DFT results

Compound	Symmetry	Case	Theory	Remark	Result
the second transition state in the aqueous cleavage of the Ga-O bond of Ga(OH)2(H2O)-OGa(OH)2(H2O) (a cluster model of Ga2O3) by H2PO4⁻	-	3 further explicit waters, etchant at 1 mol/L, a path on which the metal first binds the new group; at this point: Ga-O breaks	ωB97M-V/SMD//B3LYP-D4	-	Ga-O Wiberg bond order (bond to the leaving group) 0.07; intrinsic atomic orbital charge on the central Ga 1.35 e; intrinsic atomic orbital charge on the leaving O -0.91 e
InGaZnO₄ in a low-density amorphous state at 4.75 g/cm³	-	O atom (bonded to 3 In and 1 Zn; 3.98 Å from the defect) at an O vacancy holding two H (charge +2; as one H on metal and a hydroxyl; the missing O was bonded to 2 In and 1 Ga; nearest metals Ga at 1.7 Å, In at 2.0 Å, In at 2.4 Å, Ga at 3.3 Å and Zn at 3.8 Å)	LAK on r2SCAN geometries	such values missed their lab check; a learned potential made the glass; the sign means little, as η is near 1	quadrupole coupling C_Q of ¹⁷O 0.74 MHz
Y₃Al₅O₁₂ garnet	-	Na(Y)	r2SCAN meta-GGA	-	distance from the Na atom to its nearest neighbour, O (charge -1) 2.34 Å; displacement of the Na atom from the lattice site (charge -1) 0.10 Å
gaseous GaFBr2⁺	-	doublet, cation of: dibromofluorogallium	ωB97X-D3(BJ)	-	Ga-F distance 1.693 Å; Ga-Br distance (center to ligand) 2.285 Å; Br-Ga-Br angle 82 degrees; Br-Ga-F angle 139 degrees
[Ca(C₂O₄)(H₂O)₆](aq)	-	dodecahedral, singlet, ligand bound by 2 carboxyl O; ligand, in any protonation state: oxalate	ωB97M-V/SMD//B3LYP-D4 with 12 explicit outer waters	-	total intrinsic atomic orbital charge on the outer waters 0.05 e
amorphous Al₂O₃ surface bearing 7.2 OH groups per nm²	-	reaction MoCl5 → MoCl4* + Cl* at a full inhibitor layer of isopropanol (bound by iPrOH + OH* → C3H7O* + H2O; 3.6 per nm²), less one molecule per cell,, 1.11 nm² cell	optB88-vdW//r2SCAN+rVV10	not checked against measurements; from a constrained structure, not a true saddle; one patch of a glass that a learned potential made; other bonds change too; the slab has a lower form	transition-state energy (relative to the separated reactants) -1.26 eV; shift of the transition-state energy by the inhibitor (inhibited less uninhibited surface, each at its best site) 0.32 eV
gas-phase dissociative ionization e⁻ + SiMe3Cl → SiMe2Cl⁺ + CH3 + 2 e⁻	-	-	ωB97M-V//ωB97X-D3(BJ)	not checked against measurements	thermochemical threshold energy at 0 K 10.60 eV
CuAl₂	No. 140	I hopping between interstitial positions, on the way I takes a site of Al and pushes that atom out, in the slowest direction, within the (001) plane	RPBE + harmonic transition-state theory on rescaled r2SCAN geometries and vibrations	not checked against measurements; the small cell strains the interstitial, raising its energy; the small cell strains the saddle, raising its energy; the whole cell distorts at a saddle, so it may depend much on the cell's size; one saddle of the network is mostly a move of host atoms, with an assumed prefactor; most of the impurity would be trapped at vacancies, so a measured diffusivity would be lower	log10 of the diffusivity in m²/s (100 °C) -23.0; log10 of the diffusivity in m²/s (400 °C) -15.8; log10 of the diffusivity in m²/s (800 °C) -12.4; activation energy of diffusion (Arrhenius slope at 400 °C) 1.20 eV; log10 of the diffusion prefactor D0 in m²/s (400 °C) -6.7
bixbyite In₂O₃	No. 206	Hf(In)-Oᵢ associate, charge +1, on the In site with 6 O at 2.13 to 2.23 Å, atom: O with 1 O at 1.48 Å, 1 Hf at 2.12 Å and 2 In at 2.18 to 2.30 Å, bonded to the defect's own O	r2SCAN meta-GGA	-	Bader charge of O (ground state) -0.73 e; change in the Bader charge of O (from the perfect crystal) 0.56 e
isolated neutral Sc–Tc diatomic system	-	lowest electronic state found, relative to the separate atoms	scalar-relativistic CCSD(T)	not checked against measurements	interaction energy (0.4 Å apart) 2948.7 eV; interaction energy (0.45 Å apart) 2117.7 eV; interaction energy (0.5 Å apart) 1559.0 eV; interaction energy (0.6 Å apart) 892.0 eV; interaction energy (0.7 Å apart) 524.7 eV; interaction energy (0.8 Å apart) 302.0 eV
YTe₂	No. 129	r2SCAN structure	PBEsol + Boltzmann transport with a constant relaxation time	the same calculation in r2SCAN missed its lab check on Hall coefficients for a constant mean free path; without dispersion, so weakly bound layers or chains may lie too far apart; may not be converged; so anisotropic that a polycrystal's value can lie far from the mean; numerically unsure, as it hardly conducts in one direction	ordinary weak-field Hall coefficient at 295 K (negative if electron-like) (field along a) -11.2 ×10⁻¹⁰ m³/C; ordinary weak-field Hall coefficient at 295 K (negative if electron-like) (field along c) 0.882 ×10⁻¹⁰ m³/C; ordinary weak-field Hall coefficient at 295 K (negative if electron-like) (averaged over directions) -7.18 ×10⁻¹⁰ m³/C
wurtzite AlN with Sc on 33.3% of the cation sites, with the dopants filling whole columns along c	-	stress-free, Al32Sc16N48 cell	r2SCAN meta-GGA	-	longitudinal sound speed along c at open circuit 9.08 km/s